Q: What does DFT-r2SCAN give for a Ga atom (bonded to 4 O; 2.57 Å from the defect) at an O vacancy holding two H (charge 0; as two H on metals; the missing O was bonded to 3 Ga; nearest metals Ga at 1.9 Å, Ga at 2.3 Å, Ga at 2.4 Å, Ga at 2.9 Å and Ga at 3.0 Å) in amorphous In-Ga oxide (In:Ga = 1:2) (remark: not checked against measurements; a learned potential made the glass; with the core hole its sign may differ)?
A: The initial-state Ga 1s core-level binding energy shift relative to the Ga average in the defect-free film is -0.53 eV and the initial-state contribution to the Ga 1s binding energy shift, referenced to the same atom with no defect present is -0.33 eV.